{"compound": "Zr3TiN", "space_group": "R-3m", "system": "Fe substituting for Ti, 1 in 7", "method": "r²SCAN", "spin polarization P close to the Fermi level [%]": -7.06, "largest single-site spin moment (m_max) [μ_B]": 3.065}
{"compound": "Ca2 Cr1 Nb1 O6", "space_group": "P21/c, no. 14", "system": "(0 1 0) slab, t_film = 8.2 Å", "method": "GGA-PBEsol", "remark": "not the ground state", "net magnetization [Bohr magnetons per atom]": 0.30}